{"compound": "clean Cu(100) single-crystal surface", "system": "ordered monolayer of the amine C4H11N (R-NH2 → RNH2*, R = butyl), coverage 3.94 molecules nm⁻², 1 per surface cell", "method": "optB88-vdW on rev-vdW-DF2 geometries", "remark": "not checked against measurements; noisy by about 0.05 eV", "work function of the bare surface [eV]": 4.82}
{"compound": "clean Mo(110) single-crystal surface", "system": "ordered monolayer of the carboxylic acid C19H38O2 (R-COOH → RCOO* + ½ H2, R = octadecyl), coverage 4.09 molecules nm⁻², 2 per surface cell", "method": "BEEF-vdW on rev-vdW-DF2 geometries", "remark": "not checked against measurements", "work function of the bare surface [eV]": 4.80}
{"compound": "clean Ru(0001) single-crystal surface", "system": "ordered monolayer of the alcohol C18H38O (R-OH → RO* + ½ H2, R = octadecyl), coverage 4.54 molecules nm⁻², 2 per surface cell", "method": "optB88-vdW on rev-vdW-DF2 geometries", "remark": "not checked against measurements; noisy by about 0.05 eV", "work function of the bare surface [eV]": 5.32}
{"compound": "bare Ag(111)", "system": "ordered monolayer of the thiol C10H5F17S (R-SH → RS* + ½ H2, R = 1H,1H,2H,2H-perfluorodecyl), 3.47 molecules per nm², 1 per cell", "method": "rev-vdW-DF2", "remark": "not checked against measurements", "work function of the bare surface [eV]": 4.76}